Simulation summary

Formula & Space group & System & Functional & Phonon thermal conductivity (κ$_{ph}$) [W/(m K)] & Isotopically pure lattice thermal conductivity [W/(m K)] & Lattice thermal conductivity of a polycrystal with 100 nm grains [W/(m K)] & Thermal diffusivity α (lattice only) [mm²/s] & ρc_v [MJ/(m³ K)] & Heat-capacity-weighted anharmonic linewidth-to-frequency ratio in percent \\
\hline
AuK$_{3}$Se$_{2}$ & #167 & T/K = 300 & r2SCAN+rVV10 & 1.3 & 1.3 & 0.92 & 1.1 & 1.19 & 3.4 \\